{"compound": "hydroxylated α-cristobalite SiO2(101) (single silanols, 4.9 OH/nm²)", "system": "band of the Si-O stretch of OH bonded to Si (mixed with the motion of the slab's own bonds; the higher in wavenumber of 2 such; one mode per cell) at the reacting site after the step Ge-O-H* + HfCl4 → Ge-O-HfCl3* + HCl (earlier: GeCl4 binds at O-H and loses Cl as HCl, then H2O replaces the grafted group's Cl with OH, releasing HCl (three times)), cell area 1.6 nm²", "method": "r2SCAN+rVV10", "remark": "such values missed their lab check in r2SCAN+rVV10; the product may have lower forms", "ν̃_harm [cm-1]": 985, "harmonic freq. (deuterated, H → D) [cm-1]": 965}